First-principles data

Calculations on the band of the antisymmetric Ti-O stretch of O bonded to three Ru and Ti (mixed with the Ru-O stretch of O bonded to three Ru and Ti; symmetric Ti-N stretch of N bonded to two C and Ti; one mode per cell) at the reacting site after the step Ti(NMe2)4 → Ti(NMe2)3* + NMe2* on Ru(0001) with hcp-site O at one-quarter-monolayer coverage in a (2×2) arrangement (lateral cell size 1.0 nm²) with DFT (PBEsol) (remark: such values missed their lab check in r2SCAN+rVV10; the product may have lower forms) yield a harmonic wavenumber of 567 cm-1.
With ωB97X-V, we obtain for the transition state for the gas-phase ligand-exchange reaction MoF<sub>6</sub> + Ga(CH<sub>3</sub>)<sub>3</sub> → Mo(CH<sub>3</sub>)F<sub>5</sub> + Ga(CH<sub>3</sub>)<sub>2</sub>F (singlet PES) a bond-breaking Mo···F distance of 1.92 Å, a Mayer bond index of the breaking Mo···F bond of 0.66, a bond-breaking Ga···C distance of 2.07 Å, a Mayer bond index of the breaking Ga···C bond of 0.71, a distance between the Mo and C atoms of the bond being made of 2.88 Å and a Mo–C Mayer bond order (forming bond) of 0.42.
Calculations on Ti migration by the interstitial mechanism in Ta2C in P-3m1 with HSE06 on r²SCAN geometries (remark: not checked against measurements; a lower, disordered structure isn't counted; a hybrid on so coarse a k-mesh is unreliable in a metal) yield an E<sub>m</sub> in the (001) plane of 2.46 eV.
With LC-ωPBE-D3(BJ)/SMD//B3LYP-D4 with no outer waters, we obtain for the 2-electron reduction of aqueous [TeOF(OH)<sub>4</sub>]⁻ to [TeOF(OH)<sub>2</sub>]⁻ with uptake of 2 H⁺ and loss of 2 H<sub>2</sub>O (remark: the same calculation in ωB97M-V/SMD missed its lab check; the method's mean absolute error on like measurements is 0.44 V) an E°_red (vs. SHE) of 1.01 V.